DFT results

Calculations on Ba3Ir2O9 [R-3c, #167] (temperature: 100, grain: 150) with Boltzmann equation in r²SCAN yield an average relative linewidth ⟨Γ/ω⟩ at 100 K from the r2SCAN phonon Boltzmann equation of 0.55 % and a Wigner coherence term as a fraction of the total lattice thermal conductivity at 100 K (r2SCAN, Boltzmann transport) of 1.87 %.